1. amorphous In-Zn-O with In:Zn = 2:1, O atom (bonded to 2 In and 2 Zn at 1.99 to 2.17 Å), defect-free, melt-quenched sample 6: HSE06 on r2SCAN geometries (remark: such values missed their lab check; a learned potential made the glass) ¹⁷O C_Q -2.16 MHz
2. bare β-Ga2O3(010), surface Ga atom (bonded to 3 O, and to Cl of the adsorbate; 0.1 Å below the adsorbate-free surface's top heavy atom; one of 4 alike) beside reacted Si2Cl6 (split into Cl4Si2 (on O) and 2 × Cl (on Ga)), coverage 0.73 per nm²: HSE06 ΔSCF on r2SCAN+rVV10 geometries (remark: its lab check passed, but had no case like this; the surface is metastable, as it has a lower form; its calibration, in a metal, may not carry over; other products may be lower) Ga 2p3/2 binding energy (referenced to the vacuum level of the adsorbate-free surface, calibrated to one measured line) 1123.53 eV
3. clean Al(111), band of the Al-F stretch of F bonded to two Al (one mode per cell) at the reacting site after the step MoF6 → MoF5* + F*, in-plane cell area of 1.1 nm²: rev-vdW-DF2 (remark: the product may have lower forms) ⟨d⟩ of the stretching bonds 1.849 angstrom
4. Si27C18O45H54 model of porous organosilicate glass (SiCOH) with two methyls for every three silicon atoms, reaction Si-O + H2S → Si-SH + H-O of one molecule with one Si-O bond, for a single site chosen for its low-energy product, bond length 1.63 Å, the Si under attack bound to 3 O and 1 C and the departing O to 2 Si at 151° to that bond: r2SCAN on r2SCAN+rVV10 geometries (remark: not checked against measurements; the glass is a bond-switching model) ΔE(free molecule + empty glass → pre-reaction complex) -0.19 eV